DFT results

r²SCAN run on CoPaS4U in P-1 finished: effective mass mn* for electrons 7° away from [110] = 4.5 m0, effective mass mn* for electrons 15° away from [1−10] = 11 m0, conduction-band effective mass at 14° from the c axis = 14 m0
r2SCAN+rVV10 run on 2H-niobium(IV) selenide finished: elastic shear modulus = 24.8 GPa, elastic modulus (E) = 62.8 GPa, negative ratio of transverse to axial strain = 0.27, theoretical density = 6.14 g/cm³, bulk modulus = 36.5 GPa, universal anisotropy index A^U = 4.9; vs measured: density 6.3 g/cm³ (2H), bulk modulus 41 GPa
r2SCAN+rVV10 run on Ag5AuTe6 in C2/m finished: ε′(633 nm) = -8.1, optical dielectric constant (imaginary part, 633 nm) = 3.3
r²SCAN run on GaHf3Mn8 in P3m1 finished: enthalpy of formation = -0.14 eV per atom